First-principles data

Compound; Symmetry; Case; Theory; Remark; Isotropic ¹¹⁹Sn hyperfine coupling a [MHz]; Axial ¹¹⁹Sn hyperfine coupling b (A∥ = a + 2b) [MHz]
rutile SnO2; P42/mnm; vacancy of Sn, charge -1, spin 1/2, about C1 symmetry, nucleus: Sn with 6 O at 2.00 to 2.26 Å, 3.07 Å from the atom with the most spin; DD-PBE0 on HSE06 geometries; "the state is in doubt; the isotropic part lacks core polarization"; 49.6; -2.27